Relaxed structures from a DFT study of N on P's site at the B core of the 30° Shockley partial in BP (F-43m)

They can include metastable forms and reference structures, such as a clean host or a free molecule. Learned potentials proposed many of the starting structures, and made any amorphous part.

The defect in the dipole's cell (B288NP287, charge +2), relaxed in r2SCAN:
576
Lattice="17.1489 -15.7539 0.7958 16.2748 15.7539 -0.6512 0 0 12.8304" pbc="T T T"
B 10.005 5.548 -0.211
P 10.006 7.537 -0.244
B 11.877 8.19 -0.156
B 23.003 8.181 -0.189
P 13.774 4.91 -0.098
P 19.345 4.911 -0.072
B 15.629 5.563 -0.076
B 21.183 5.571 -0.115
P 15.61 7.527 -0.093
P 21.162 7.526 -0.129
B 17.464 8.178 -0.087
P 17.468 10.141 -0.07
P 11.892 10.168 -0.142
B 13.765 10.811 -0.08
B 19.319 10.79 -0.086
P 17.558 2.29 -0.001
B 13.824 2.945 -0.042
B 19.395 2.95 -0.023
P 13.808 12.779 -0.023
P 19.341 12.753 -0.037
B 15.681 13.433 0.007
P 10.338 -0.366 0.149
P 15.806 -0.331 0.099
B 12.132 0.315 0.08
B 17.642 0.328 0.086
B 10.371 -2.342 0.244
B 21.493 -2.273 0.23
P 23.424 -5.548 0.366
B 8.582 -5.025 0.379
P 8.583 -3.113 0.375
P 25.298 -2.862 0.401
P 6.726 -5.632 0.472
B 25.292 -4.867 0.453
B 4.905 -2.349 0.573
B 27.182 -2.229 0.685
P 4.954 -0.354 0.704
B 3.17 0.332 0.784
P 32.947 -0.334 0.926
P 27.368 -0.216 0.899
B 31.122 0.346 0.958
P 3.36 2.31 0.956
B 5.262 2.951 1.032
P 5.305 4.921 1.103
B 27.394 2.975 1.21
P 27.583 4.946 1.243
B 25.796 0.879 1.311
N 25.819 2.397 1.339
B 7.188 5.55 1.259
B 9.069 8.21 1.326
P 9.146 2.24 1.433
P 10.965 4.901 1.427
B 23.952 5.595 1.38
P 23.936 7.543 1.39
B 11.006 2.929 1.493
B 22.158 2.966 1.519
P 16.566 4.908 1.537
P 22.119 4.926 1.477
B 12.827 5.563 1.485
B 18.412 5.562 1.528
P 12.815 7.534 1.464
P 18.39 7.522 1.513
B 14.678 8.184 1.505
B 20.236 8.173 1.485
P 20.234 10.128 1.499
P 14.688 10.152 1.524
B 16.549 10.802 1.543
P 7.674 -0.541 1.598
P 14.771 2.289 1.588
P 20.335 2.296 1.584
B 16.616 2.945 1.588
P 16.586 12.768 1.598
B 18.444 13.425 1.593
P 14.952 -13.425 1.744
B 16.815 -12.767 1.742
P 13.033 -0.341 1.717
P 18.602 -0.329 1.696
P 24.201 -0.2 1.707
B 9.386 0.292 1.718
B 14.865 0.326 1.689
B 20.448 0.337 1.673
P 16.866 -10.802 1.803
B 13.17 -10.163 1.844
B 18.73 -10.15 1.823
P 18.75 -8.181 1.849
B 15.033 -7.536 1.843
P 15.022 -5.571 1.835
B 16.871 -4.913 1.827
P 16.832 -2.949 1.784
B 13.119 -2.304 1.792
B 18.681 -2.291 1.786
P 13.182 -8.194 1.868
B 20.617 -7.528 1.892
P 20.615 -5.551 1.878
B 11.325 -4.936 1.887
B 22.486 -4.885 1.939
P 11.294 -2.977 1.85
P 22.466 -2.898 1.879
B 24.356 -2.197 1.941
P 24.354 -8.212 2.033
B 9.504 -7.559 1.968
P 9.495 -5.617 1.975
B 7.651 -2.437 1.965
P 26.229 -5.551 2.099
B 5.803 -4.985 2.097
P 5.812 -3.039 2.127
B 28.105 -4.911 2.238
P 28.136 -2.93 2.295
B 6.025 0.295 2.277
B 30.029 -2.302 2.378
P 2.258 -0.342 2.37
B 0.437 0.335 2.41
P 30.156 -0.318 2.529
B 28.332 0.399 2.582
P 6.213 2.259 2.628
P 28.433 2.359 2.748
B 24.968 2.971 2.794
B 8.132 2.867 2.943
P 8.134 4.869 2.906
P 24.895 4.936 2.934
B 26.711 5.619 2.874
B 10.007 5.548 2.995
P 10.006 7.538 2.963
B 11.875 8.194 3.05
B 23.009 8.176 3.012
P 11.966 2.277 3.145
P 23.119 2.332 3.101
P 13.772 4.908 3.109
P 19.348 4.91 3.131
B 15.627 5.562 3.13
B 21.188 5.569 3.088
P 15.61 7.527 3.113
P 21.165 7.525 3.075
B 17.465 8.178 3.119
P 17.471 10.143 3.136
P 11.887 10.175 3.065
B 13.76 10.814 3.126
B 19.324 10.793 3.119
P 17.561 2.29 3.202
B 13.819 2.942 3.167
B 19.398 2.949 3.179
P 13.797 12.783 3.186
P 19.356 12.758 3.166
B 15.669 13.434 3.213
P 17.718 -13.435 3.332
P 15.818 -0.331 3.297
P 21.373 -0.317 3.312
B 12.073 0.315 3.308
B 17.654 0.328 3.282
B 23.196 0.39 3.269
B 14.028 -12.754 3.355
B 19.594 -12.775 3.361
P 14.09 -10.797 3.429
P 19.649 -10.81 3.427
B 15.945 -10.147 3.415
P 15.961 -8.183 3.441
B 17.817 -7.53 3.448
P 17.808 -5.564 3.439
B 14.095 -4.918 3.438
P 14.057 -2.956 3.397
P 19.628 -2.944 3.413
B 15.893 -2.294 3.375
B 21.486 -2.278 3.443
P 10.237 -0.373 3.378
B 21.524 -10.167 3.49
P 10.431 -8.197 3.545
P 21.547 -8.19 3.512
B 12.269 -7.537 3.485
P 12.258 -5.581 3.478
B 19.665 -4.909 3.463
B 10.356 -2.329 3.456
B 23.418 -7.541 3.604
P 23.423 -5.552 3.577
B 8.558 -4.96 3.592
P 8.543 -2.999 3.59
P 25.306 -2.88 3.63
P 6.723 -5.626 3.678
B 25.293 -4.878 3.664
B 4.938 -2.352 3.777
B 27.213 -2.285 3.907
P 5.074 -0.373 3.884
B 3.241 0.322 3.961
P 27.393 -0.324 4.14
P 32.911 -0.332 4.133
B 31.072 0.345 4.173
P 3.372 2.303 4.153
B 5.269 2.942 4.228
P 5.309 4.917 4.305
B 27.616 3.043 4.416
B 25.777 0.537 4.549
P 25.801 2.419 4.526
P 27.624 4.984 4.458
B 7.19 5.547 4.464
B 9.069 8.208 4.536
P 9.121 2.231 4.649
P 10.959 4.896 4.636
B 23.957 5.562 4.588
P 23.941 7.524 4.587
B 10.994 2.921 4.703
B 22.175 2.975 4.727
P 16.567 4.908 4.743
P 22.117 4.925 4.684
B 12.825 5.559 4.691
B 18.413 5.561 4.733
P 12.814 7.532 4.67
P 18.39 7.521 4.718
B 14.678 8.182 4.711
B 20.235 8.171 4.69
P 20.231 10.125 4.707
P 14.689 10.15 4.728
B 16.551 10.801 4.747
P 14.774 2.289 4.791
P 20.34 2.298 4.783
B 16.617 2.945 4.792
P 16.589 12.767 4.798
B 18.448 13.424 4.791
P 14.927 -13.428 4.947
B 16.799 -12.769 4.944
P 13.049 -0.34 4.905
P 18.584 -0.328 4.904
B 14.875 0.326 4.882
B 20.418 0.337 4.888
P 16.859 -10.805 5.01
B 18.724 -10.153 5.03
P 15.025 -5.566 5.043
B 16.871 -4.911 5.035
P 11.297 -2.979 5.049
P 16.83 -2.948 4.991
B 13.122 -2.304 4.994
B 18.675 -2.291 4.993
P 24.138 -0.305 4.956
B 9.279 0.28 4.987
B 13.19 -10.133 5.056
P 13.194 -8.179 5.078
P 18.744 -8.185 5.057
B 15.039 -7.527 5.051
B 20.61 -7.535 5.1
P 20.605 -5.564 5.087
B 11.326 -4.939 5.088
B 22.47 -4.906 5.148
P 22.44 -2.934 5.092
P 24.354 -8.214 5.241
B 9.505 -7.566 5.162
P 9.496 -5.623 5.162
B 24.31 -2.258 5.16
P 26.23 -5.554 5.314
B 5.798 -4.99 5.307
B 7.625 -2.43 5.262
P 5.8 -3.047 5.352
B 28.107 -4.919 5.459
P 28.141 -2.943 5.531
P 2.282 -0.342 5.548
B 5.912 0.312 5.549
B 30.03 -2.307 5.597
B 0.456 0.335 5.59
P 7.614 -0.537 5.665
P 30.13 -0.322 5.766
P 6.188 2.271 5.849
B 28.281 0.388 5.868
P 28.469 2.353 5.994
P 8.129 4.872 6.117
B 26.705 5.616 6.093
B 8.122 2.875 6.155
B 24.872 3.009 6.215
P 24.87 4.958 6.192
B 10.006 5.546 6.204
P 10.007 7.535 6.171
B 23.006 8.17 6.212
P 11.976 2.278 6.349
P 23.073 2.326 6.343
P 13.775 4.91 6.316
P 19.345 4.911 6.337
B 15.63 5.562 6.337
B 21.183 5.57 6.296
P 15.611 7.527 6.321
P 21.163 7.523 6.281
B 11.878 8.187 6.258
B 17.465 8.177 6.326
P 17.468 10.14 6.343
P 11.895 10.163 6.274
B 13.768 10.808 6.332
B 19.319 10.789 6.327
P 17.559 2.29 6.408
B 13.826 2.945 6.372
B 19.397 2.951 6.384
P 13.813 12.775 6.391
P 19.34 12.753 6.375
B 15.685 13.431 6.417
P 17.721 -13.436 6.53
P 15.803 -0.33 6.506
P 21.346 -0.321 6.515
B 12.133 0.315 6.495
B 17.637 0.328 6.491
B 23.162 0.369 6.496
B 14.049 -12.761 6.589
B 19.598 -12.778 6.559
P 14.094 -10.797 6.644
P 19.65 -10.812 6.631
B 15.947 -10.147 6.625
P 17.805 -5.566 6.647
B 14.092 -4.915 6.647
P 14.052 -2.954 6.606
P 19.618 -2.948 6.621
B 15.888 -2.294 6.583
B 21.468 -2.284 6.65
P 10.338 -0.366 6.563
B 21.525 -10.172 6.695
P 15.962 -8.183 6.65
P 21.545 -8.195 6.719
B 12.268 -7.533 6.695
B 17.816 -7.531 6.657
P 12.253 -5.577 6.688
B 19.66 -4.913 6.671
B 10.371 -2.343 6.659
P 10.426 -8.19 6.756
B 23.417 -7.545 6.813
P 23.419 -5.557 6.787
B 8.583 -5.028 6.792
P 8.583 -3.115 6.789
P 25.294 -2.88 6.848
P 6.728 -5.639 6.878
B 25.29 -4.878 6.877
B 4.905 -2.351 6.986
B 27.207 -2.256 7.136
P 4.953 -0.354 7.114
B 3.168 0.332 7.192
P 32.953 -0.335 7.323
B 31.133 0.344 7.364
P 3.356 2.309 7.368
B 5.26 2.95 7.446
P 27.355 -0.284 7.495
P 5.303 4.92 7.518
B 27.598 3.036 7.645
P 27.623 4.976 7.673
B 7.188 5.548 7.674
B 9.071 8.206 7.743
P 9.146 2.24 7.848
P 25.773 2.405 7.847
P 10.966 4.9 7.842
B 23.934 5.616 7.806
P 23.929 7.552 7.803
B 11.007 2.929 7.908
B 22.141 2.977 7.948
P 22.108 4.933 7.895
B 12.829 5.562 7.9
B 18.414 5.561 7.943
P 12.816 7.533 7.88
P 18.392 7.521 7.927
B 14.68 8.182 7.92
B 20.238 8.172 7.899
P 14.691 10.149 7.938
P 20.235 10.127 7.912
P 7.673 -0.542 8.012
P 14.775 2.289 8.003
P 20.321 2.3 8
B 16.622 2.946 8.003
P 16.568 4.908 7.952
B 16.552 10.801 7.957
P 16.59 12.767 8.011
B 18.446 13.424 8.005
P 13.035 -0.34 8.132
P 18.573 -0.328 8.109
P 24.07 -0.279 8.132
B 9.386 0.291 8.133
B 14.868 0.326 8.104
B 20.394 0.337 8.093
P 14.966 -13.429 8.16
B 16.821 -12.769 8.154
P 16.867 -10.804 8.218
B 18.728 -10.154 8.237
B 16.87 -4.911 8.242
P 16.827 -2.949 8.199
B 13.12 -2.303 8.208
B 18.67 -2.292 8.201
B 13.188 -10.132 8.267
P 13.195 -8.178 8.286
P 18.746 -8.186 8.265
B 15.039 -7.526 8.259
B 20.609 -7.537 8.308
P 15.025 -5.566 8.25
P 20.602 -5.566 8.294
B 11.325 -4.935 8.303
P 11.294 -2.976 8.265
P 22.429 -2.934 8.296
P 24.354 -8.215 8.45
B 9.502 -7.558 8.385
P 9.495 -5.617 8.391
B 22.463 -4.906 8.355
B 7.651 -2.438 8.379
B 24.282 -2.238 8.357
B 25.761 0.541 8.398
P 26.235 -5.558 8.518
B 5.804 -4.991 8.509
P 5.813 -3.042 8.54
B 28.117 -4.925 8.662
P 28.158 -2.954 8.722
B 6.022 0.294 8.691
B 30.056 -2.312 8.797
P 2.263 -0.342 8.779
B 0.446 0.335 8.818
P 30.246 -0.333 8.955
B 28.472 0.347 9.019
P 6.211 2.258 9.043
P 28.52 2.34 9.18
P 8.133 4.868 9.322
B 26.702 5.625 9.298
B 8.132 2.866 9.358
B 24.844 3.117 9.432
P 24.848 5.017 9.4
B 10.008 5.546 9.411
P 10.007 7.536 9.38
B 23.007 8.178 9.435
P 13.773 4.908 9.525
B 15.629 5.561 9.546
B 21.185 5.573 9.51
P 15.611 7.527 9.529
P 21.164 7.527 9.494
B 11.878 8.19 9.469
B 17.466 8.178 9.534
P 11.894 10.168 9.485
B 13.768 10.808 9.544
B 19.325 10.793 9.534
P 11.967 2.277 9.56
P 17.564 2.292 9.624
P 23.067 2.337 9.551
B 13.821 2.942 9.582
B 19.403 2.952 9.605
P 19.347 4.912 9.551
P 17.472 10.142 9.551
P 13.812 12.774 9.602
P 19.357 12.757 9.582
B 15.682 13.432 9.631
P 17.721 -13.436 9.749
P 15.816 -0.329 9.718
P 21.308 -0.317 9.722
B 12.075 0.315 9.724
B 17.649 0.329 9.705
B 23.092 0.359 9.671
B 14.075 -12.754 9.791
B 19.595 -12.775 9.777
P 14.105 -10.793 9.848
P 19.649 -10.81 9.843
B 15.953 -10.143 9.833
P 14.057 -2.955 9.814
P 19.616 -2.949 9.829
B 15.893 -2.293 9.792
P 10.238 -0.372 9.793
B 21.524 -10.167 9.905
P 15.965 -8.18 9.858
P 21.546 -8.191 9.928
B 12.271 -7.53 9.902
B 17.817 -7.529 9.865
P 12.259 -5.577 9.895
P 17.805 -5.565 9.856
B 14.096 -4.915 9.855
B 19.658 -4.913 9.879
B 10.356 -2.328 9.871
B 21.461 -2.28 9.855
P 10.432 -8.192 9.963
B 23.418 -7.541 10.02
P 23.423 -5.553 9.99
B 8.557 -4.959 10.007
P 8.543 -2.998 10.005
P 25.309 -2.877 10.031
P 6.723 -5.625 10.096
B 25.296 -4.874 10.075
B 4.938 -2.354 10.192
B 27.238 -2.267 10.313
P 5.073 -0.374 10.3
B 25.811 0.533 10.309
B 3.24 0.322 10.377
P 27.494 -0.3 10.559
P 32.951 -0.334 10.554
B 31.141 0.341 10.589
P 3.372 2.303 10.57
B 5.269 2.942 10.644
P 5.309 4.918 10.721
B 27.624 3.04 10.806
P 25.819 2.384 10.937
P 27.631 4.979 10.867
B 7.191 5.548 10.879
B 23.947 5.595 11.037
P 23.935 7.544 11.03
B 9.071 8.211 10.95
P 9.121 2.231 11.064
B 10.994 2.921 11.118
P 10.96 4.895 11.051
P 22.117 4.932 11.11
B 12.825 5.558 11.108
P 12.815 7.531 11.088
P 18.39 7.521 11.136
B 14.679 8.181 11.128
B 20.235 8.172 11.109
P 14.691 10.149 11.147
P 20.231 10.126 11.124
P 24.197 -0.269 11.197
P 14.774 2.289 11.209
P 20.344 2.3 11.224
B 16.618 2.946 11.211
B 22.179 2.979 11.166
P 16.567 4.908 11.161
B 18.413 5.562 11.152
B 16.553 10.801 11.165
P 16.592 12.767 11.217
B 18.451 13.424 11.211
P 13.05 -0.339 11.323
P 18.584 -0.326 11.335
B 14.876 0.326 11.302
B 20.415 0.339 11.317
P 14.953 -13.429 11.377
B 16.814 -12.765 11.372
P 16.865 -10.802 11.428
B 18.728 -10.15 11.448
P 16.831 -2.947 11.41
B 13.123 -2.303 11.41
B 18.676 -2.29 11.413
B 9.279 0.28 11.403
B 13.193 -10.129 11.469
P 13.197 -8.176 11.493
P 18.747 -8.183 11.473
B 15.041 -7.524 11.467
B 20.612 -7.532 11.516
P 15.027 -5.564 11.46
P 20.608 -5.56 11.501
B 11.327 -4.936 11.504
B 16.872 -4.909 11.452
P 11.297 -2.977 11.466
P 22.447 -2.922 11.493
B 24.309 -2.226 11.537
B 9.503 -7.558 11.58
P 9.496 -5.618 11.578
B 22.472 -4.897 11.559
P 24.355 -8.213 11.656
P 26.233 -5.549 11.724
B 5.797 -4.989 11.726
B 7.625 -2.43 11.678
P 5.799 -3.046 11.769
B 28.11 -4.913 11.874
P 28.147 -2.932 11.93
B 30.044 -2.305 12.008
P 2.287 -0.343 11.974
B 0.465 0.335 12.019
B 5.91 0.312 11.966
P 7.614 -0.537 12.081
P 30.195 -0.322 12.169
B 28.39 0.379 12.193
P 6.188 2.271 12.265
P 28.444 2.346 12.392
P 8.129 4.872 12.532
B 26.711 5.628 12.496
B 8.122 2.876 12.57
P 24.903 4.931 12.615
B 25.001 2.944 12.74
B 23.267 0.387 12.834
P 11.975 2.278 12.764
P 23.139 2.329 12.776
P 21.411 -0.315 12.917
P 17.729 -13.435 12.954
B 14.035 -12.754 13.013
B 19.603 -12.777 12.98
P 19.653 -10.81 13.048
B 15.948 -10.145 13.041
P 14.053 -2.954 13.023
P 19.633 -2.94 13.037
B 15.889 -2.293 13.001
P 14.094 -10.798 13.056
B 21.528 -10.168 13.111
P 15.963 -8.182 13.066
P 21.549 -8.19 13.134
B 12.268 -7.531 13.108
B 17.818 -7.527 13.073
P 12.254 -5.576 13.103
P 17.81 -5.562 13.063
B 14.093 -4.915 13.063
B 19.668 -4.906 13.086
P 10.428 -8.184 13.167
B 23.42 -7.539 13.227
